At the HSE06 level, ordered GaTe$_{0.5}$Se$_{0.5}$ [#46] (+3% equibiaxial strain in (001), other strain components zero) shows an average nearest-neighbor distance ⟨d$_{NN}$⟩ of 2.722 angstrom, a shortest Se–neighbor distance in the first coordination shell of 2.452 angstrom and a maximum first-shell Se–neighbour separation r$_{max}$ of 2.452 angstrom.

According to r2SCAN, W$_2$Co$_3$Al$_3$ [#99] (with the lattice vectors of Ti$_2$Co$_3$Al$_3$) has an average nearest-neighbor distance ⟨d$_{NN}$⟩ of 2.509 angstrom and an avg. NN distance at the W site (12 neighbors) of 2.659 angstrom.

According to r2SCAN, Mo$_4$AuGeC$_2$ [#187] (ε = -2.4% along [11$\bar{2}$0], all other strain components zero) has an average nearest-neighbor distance ⟨d$_{NN}$⟩ of 2.253 angstrom, a shortest Au–neighbor distance in the first coordination shell of 2.877 angstrom and a maximum first-shell Au–neighbour separation r$_{max}$ of 3.111 angstrom.

At the r2SCAN level, Ga4PAsSb2 [Cm] (+2.25% shear strain between [001] and [010]) shows an average nearest-neighbor distance ⟨d$_{NN}$⟩ of 2.459 angstrom, a shortest P–neighbor distance in the first coordination shell of 2.360 angstrom and a maximum first-shell P–neighbour separation r$_{max}$ of 2.487 angstrom.

At the r2SCAN level, scheelite lutetium vanadate (ε = +2.4% along [100], all other strain components zero) shows an average nearest-neighbor distance ⟨d$_{NN}$⟩ of 1.833 angstrom, a shortest O–neighbor distance in the first coordination shell of 1.732 angstrom and a maximum first-shell O–neighbour separation r$_{max}$ of 1.738 angstrom.

At the r2SCAN+D3(BJ) level, Zr3Se2Te4 [P-3m1] (-2.25% biaxial strain in the (0001) plane, other dimensions held) shows an average nearest-neighbor distance ⟨d$_{NN}$⟩ of 2.815 angstrom, a shortest Se–neighbor distance in the first coordination shell of 2.697 angstrom and a maximum first-shell Se–neighbour separation r$_{max}$ of 2.697 angstrom.

At the PBEsol level, Zr$_2$CrHf$_2$Mn [#63] (with the lattice vectors of Zr$_2$CrTi$_2$Mn) shows an average nearest-neighbor distance ⟨d$_{NN}$⟩ of 2.575 angstrom and an avg. NN distance at the Hf site (12 neighbors) of 2.810 angstrom.

According to r2SCAN+rVV10, Hf$_3$SSe$_3$Te$_2$ [#8] (ε = -2.25% along [010], all other strain components zero) has an average nearest-neighbor distance ⟨d$_{NN}$⟩ of 2.655 angstrom, a shortest S–neighbor distance in the first coordination shell of 2.517 angstrom and a maximum first-shell S–neighbour separation r$_{max}$ of 2.547 angstrom.

At the r2SCAN level, AlAuB$_4$ [#191] (with the lattice vectors of MgAuB$_4$) shows an average nearest-neighbor distance ⟨d$_{NN}$⟩ of 2.036 angstrom and an avg. NN distance at the Al site (12 neighbors) of 2.346 angstrom.

According to r2SCAN, Hf3W [Immm] (on the lattice of Ta3W) has an average nearest-neighbor distance ⟨d$_{NN}$⟩ of 2.710 angstrom and an avg. NN distance at the Hf site (14 neighbors) of 3.026 angstrom.

According to HSE06+D3, AgC6F5 [Cmcm] (+1.12% shear strain between [001] and [100]) has an average nearest-neighbor distance ⟨d$_{NN}$⟩ of 1.415 angstrom, a shortest F–neighbor distance in the first coordination shell of 1.330 angstrom and a maximum first-shell F–neighbour separation r$_{max}$ of 1.345 angstrom.

According to r2SCAN, B$_2$Sc$_3$N$_4$P [#119] (with the lattice vectors of B$_2$Al$_3$N$_4$P) has an average nearest-neighbor distance ⟨d$_{NN}$⟩ of 1.810 angstrom and an avg. NN distance at the Sc site (4 neighbors) of 1.942 angstrom.

According to r2SCAN, IrPd [#141] (with the lattice vectors of IrNi) has an average nearest-neighbor distance ⟨d$_{NN}$⟩ of 2.569 angstrom and an avg. NN distance at the Pd site (12 neighbors) of 2.596 angstrom.

At the r2SCAN level, MgHfPtZn [#131] (+3.6% equibiaxial strain in (001), other strain components zero) shows an average nearest-neighbor distance ⟨d$_{NN}$⟩ of 2.873 angstrom, a shortest Zn–neighbor distance in the first coordination shell of 2.873 angstrom and a maximum first-shell Zn–neighbour separation r$_{max}$ of 2.873 angstrom.

At the r2SCAN level, TaVNi$_6$ [#25] (+3.6% equibiaxial strain in (010), other strain components zero) shows an average nearest-neighbor distance ⟨d$_{NN}$⟩ of 2.478 angstrom, a shortest Ni–neighbor distance in the first coordination shell of 2.445 angstrom and a maximum first-shell Ni–neighbour separation r$_{max}$ of 2.724 angstrom.

At the PBEsol level, FeCuAl [P4/nmm] (spins up-down-up-down) shows an average nearest-neighbor distance ⟨d$_{NN}$⟩ of 2.473 angstrom.